First-principles data

We ran r²SCAN-D4//ωB97X-D3(BJ) on gaseous Al(PH3) (name: (phosphine)aluminium) (remark: not checked against measurements) and found that its vertical ionization energy is 5.83 eV, its adiabatic ionization energy is 5.67 eV, its vertical electron affinity is 0.48 eV, its adiabatic electron affinity is 0.68 eV and its anion vertical detachment energy is 0.77 eV. We ran ωB97M-V//ωB97X-D3(BJ) on gaseous Se(SiMe3)2 (name: bis(trimethylsilyl)selenium) (remark: not checked against measurements) and found that its vertical ionization energy is 8.22 eV and its adiabatic ionization energy is 7.82 eV. When gaseous In(allyl)3 (name: tris(allyl)indium) is calculated with r²SCAN-D4//ωB97X-D3(BJ) (remark: not checked against measurements), the vertical ionization energy is 7.29 eV, the adiabatic ionization energy is 6.81 eV, the vertical electron affinity is 0.34 eV, the adiabatic electron affinity is 1.21 eV and the anion vertical detachment energy is 1.61 eV. When gaseous SnH2(OH)2 (name: dihydridodihydroxotin) is calculated with ωB97M-V//ωB97X-D3(BJ) (remark: not checked against measurements), the vertical ionization energy is 11.09 eV, the adiabatic ionization energy is 10.15 eV, the adiabatic electron affinity is 0.18 eV and the anion vertical detachment energy is 1.69 eV. We ran CCSD(T)//ωB97X-D3(BJ) on gaseous BaS (name: barium monosulfide) (remark: not checked against measurements) and found that its vertical ionization energy is 6.60 eV, its adiabatic ionization energy is 6.36 eV, its vertical electron affinity is 0.77 eV, its adiabatic electron affinity is 0.87 eV and its anion vertical detachment energy is 0.85 eV. We ran PBE0-D3(BJ)//ωB97X-D3(BJ) on gaseous AlCl3(AsH3) (name: (arsine)trichloroaluminium) (remark: not checked against measurements) and found that its vertical ionization energy is 10.55 eV, its adiabatic electron affinity is 1.03 eV and its anion vertical detachment energy is 2.45 eV. We ran ωB97M-V//ωB97X-D3(BJ) on gaseous BH(NH3) (name: amminehydridoboron) (remark: not checked against measurements; a ground state's spin is unsure) and found that its vertical ionization energy is 6.61 eV and its adiabatic ionization energy is 6.24 eV. When gaseous Ga(O2CH)2 (name: bis(formato)gallium) is calculated with CCSD(T)//ωB97X-D3(BJ) (remark: not checked against measurements), the vertical ionization energy is 8.65 eV, the adiabatic ionization energy is 7.04 eV, the vertical electron affinity is 1.59 eV, the adiabatic electron affinity (the anion is rearranged) is 2.63 eV and the anion vertical detachment energy (the anion is rearranged) is 3.85 eV. We ran PBE0-D3(BJ)//ωB97X-D3(BJ) on gaseous InH(NEt2) (name: (diethylamido)hydridoindium) (remark: not checked against measurements) and found that its vertical ionization energy is 7.33 eV, its adiabatic ionization energy is 5.99 eV, its vertical electron affinity is 1.02 eV, its adiabatic electron affinity is 1.58 eV and its anion vertical detachment energy is 1.88 eV. When gaseous RuMe3 (name: trimethylruthenium) is calculated with B2GP-PLYP-D3(BJ)//ωB97X-D3(BJ) (remark: not checked against measurements), the vertical ionization energy is 7.48 eV, the adiabatic ionization energy is 7.32 eV, the vertical electron affinity is 0.83 eV, the adiabatic electron affinity is 0.90 eV and the anion vertical detachment energy is 0.89 eV. When gaseous ZnMe(CH2SiMe3) (name: methyl(trimethylsilylmethyl)zinc) is calculated with r²SCAN-D4//ωB97X-D3(BJ) (remark: this method's mean absolute error is over its lab check's limit), the vertical ionization energy is 8.51 eV. We ran r²SCAN-D4//ωB97X-D3(BJ) on gaseous SnMeF2 (name: difluoro(methyl)tin) (remark: not checked against measurements) and found that its vertical ionization energy is 9.30 eV, its adiabatic ionization energy is 8.43 eV, its vertical electron affinity is 2.17 eV, its adiabatic electron affinity is 2.72 eV and its anion vertical detachment energy is 2.97 eV. When gaseous CHFCl (name: chlorofluoromethyl radical) is calculated with ωB97M-V//ωB97X-D3(BJ) (remark: not checked against measurements), the vertical ionization energy is 9.15 eV, the vertical electron affinity is 0.06 eV and the anion vertical detachment energy is 2.36 eV. When gaseous BH3 (name: borane) is calculated with ωB97M-V//ωB97X-D3(BJ), the vertical ionization energy is 13.18 eV and the adiabatic ionization energy is 11.87 eV. When gaseous SiH2(OSiMe3) (name: dihydrido(trimethylsiloxo)silicon) is calculated with r²SCAN-D4//ωB97X-D3(BJ) (remark: not checked against measurements), the vertical ionization energy is 7.89 eV, the adiabatic ionization energy is 6.83 eV, the vertical electron affinity is 0.44 eV, the adiabatic electron affinity is 1.15 eV and the anion vertical detachment energy is 1.90 eV. We ran PBE0-D3(BJ)//ωB97X-D3(BJ) on gaseous CdCl2 (name: cadmium dichloride) and found that its vertical ionization energy is 10.98 eV. When gaseous Si(iBu)F2 (name: difluoro(isobutyl)silicon) is calculated with CCSD(T)//ωB97X-D3(BJ) (remark: not checked against measurements), the vertical ionization energy is 8.48 eV, the adiabatic ionization energy is 7.05 eV, the vertical electron affinity is 0.97 eV and the anion vertical detachment energy is 2.30 eV. When gaseous TaF4(NH2) (name: amidotetrafluorotantalum) is calculated with PBE0-D3(BJ)//ωB97X-D3(BJ) (remark: not checked against measurements), the vertical ionization energy is 11.20 eV, the adiabatic ionization energy is 9.91 eV, the vertical electron affinity is 0.32 eV, the adiabatic electron affinity is 0.67 eV and the anion vertical detachment energy is 1.37 eV. We ran PBE0-D3(BJ)//ωB97X-D3(BJ) on gaseous Re(OH)4 (name: tetrahydroxorhenium) (remark: not checked against measurements) and found that its vertical ionization energy is 8.49 eV, its adiabatic ionization energy is 6.99 eV and its vertical electron affinity is 1.04 eV. When gaseous W(OMe)4 (name: tetramethoxotungsten) is calculated with r²SCAN-D4//ωB97X-D3(BJ) (remark: not checked against measurements), the vertical ionization energy is 6.43 eV, the adiabatic ionization energy is 5.87 eV, the adiabatic electron affinity is 0.19 eV and the anion vertical detachment energy is 0.92 eV. When gaseous NbO2(OH) (name: hydroxodioxoniobium) is calculated with CCSD(T)//ωB97X-D3(BJ) (remark: not checked against measurements), the vertical ionization energy is 10.66 eV, the adiabatic ionization energy is 10.23 eV, the vertical electron affinity is 1.82 eV, the adiabatic electron affinity is 2.03 eV and the anion vertical detachment energy is 2.09 eV. When gaseous MoCpH(CO)3 (name: tricarbonyl(cyclopentadienyl)hydridomolybdenum) is calculated with ωB97M-V//ωB97X-D3(BJ) (remark: not checked against measurements), the vertical ionization energy is 7.88 eV, the adiabatic ionization energy is 7.43 eV and the anion vertical detachment energy (the anion is rearranged) is 1.73 eV. We ran CCSD(T)//ωB97X-D3(BJ) on gaseous WO2(NH2)2 (name: diamidodioxotungsten) (remark: not checked against measurements) and found that its vertical ionization energy is 9.93 eV, its adiabatic ionization energy is 9.82 eV, its adiabatic electron affinity is 0.66 eV and its anion vertical detachment energy is 2.00 eV. We ran B2GP-PLYP-D3(BJ)//ωB97X-D3(BJ) on gaseous RuO(OH) (name: hydroxooxoruthenium) (remark: not checked against measurements; a ground state's spin is unsure) and found that its vertical ionization energy is 8.16 eV, its adiabatic ionization energy is 8.20 eV, its vertical electron affinity is 1.47 eV, its adiabatic electron affinity is 1.63 eV and its anion vertical detachment energy is 1.64 eV.